Computed values

compound; symmetry; case; functional; remark; result
Sb2Se2Te; R3m; +1% biaxial strain in the (0001) plane; HSE06@PBE; doubtful: the step to a band edge, which was taken from another method's bands, may not hold here; calculated energy band gap 0.15 eV
WSiC2; P6_3mc; [0001] axis strained uniaxially by -4.5%; MACE-MPA-0 (machine-learned potential); -; "energy difference ΔE with respect to the unstrained lattice 10.59 meV per atom; uniaxial stress (tension positive) -6.053 GPa"
fluorite-type Al2Cu; -; -; WC; -; "average DOS within approximately ±0.2 eV of the Fermi level 0.282 states/eV per atom; mean Fermi velocity ⟨vF⟩ 11.43 10⁵ m/s"
Sc4InAl3N8; C2/m; -; PBE; -; static dielectric constant 55.6
FeTeO3F; P2_1/c; -; PBE+U; -; total magnetic moment per atom 0.00 μB per atom
PbSi4C2Ge3; R3m; -; GFN1-xTB (tight binding); -; average DOS within approximately ±0.2 eV of the Fermi level 0.222 states/eV per atom
BiAlO3; Pmm2; 12 GPa; WC; -; atomic volume 11.0 Å3/atom
B2 RuAl; -; -; PBE; -; "average DOS within approximately ±0.2 eV of the Fermi level 0.814 states/eV per atom; mean Fermi velocity ⟨vF⟩ 5.448 10⁵ m/s"